Computed values

Ti3Sn2S5Se5 (P3m1) was studied in rVV10, where its formation energy equals -0.87 eV per atom.

Pt3S (Cmcm) was studied in r²SCAN, where its density of states within about 0.2 eV of the Fermi level equals 0.607 states/eV per atom.

Within GGA-PBEsol, Cs3Br2I (P-3m1) is found to have a lowest optical phonon at the zone centre (negative if imaginary) of 35.66 cm⁻¹, a mean electronic relative permittivity of 2.741, a long-wavelength refractive index (mean over directions) of 1.656 and a birefringence (extraordinary less ordinary index) of -0.001.

Within GGA-PBEsol, In3AlAs2Sb2 (Cmm2, #35) is found to have a lowest optical phonon at the zone centre (negative if imaginary) of 40.39 cm⁻¹.

Within GGA-PBEsol, Mg2Pd3Zn (P4/mmm, #123) is found to have a phonon-limited resistivity at 300 K of 3.7 μΩ cm.

Nb3C2 (P-3m1) was studied in HSE06, where its density of states within about 0.2 eV of the Fermi level equals 0.369 states/eV per atom.

Within GGA-PBEsol, BaZrN2 (P4/nmm) (remark: doubtful) is found to have a static dielectric constant of 35.9.

Within GGA-PBEsol, MgHfZn (P4/nmm, #129) is found to have a bulk modulus of 71 GPa.